Computed values

compound, system, method, remark, ¹⁷O quadrupolar coupling constant C_Q [MHz]
amorphous InGaZnO4 of low density (5.53 g/cm³), "O atom (bonded to 3 In; 1.79 Å from the defect) at interstitial H (charge +1; as a hydroxyl; nearest metals Ga at 2.3 Å, In at 2.8 Å, In at 2.9 Å, In at 3.2 Å and In at 3.3 Å)", HSE06 on r2SCAN geometries, such values missed their lab check; a learned potential made the glass, -3.75